Computed values

With r2SCAN, we obtain for a neutral vacant Sr site (site 1 of 2) in CaSnSr$_{2}$Te$_{4}$ (P2/m, #10) (32-atom host supercell) a mean outward shift of the defect site's first shell of neighbours of 0.110 Å and a largest shift of a host atom of 0.270 Å.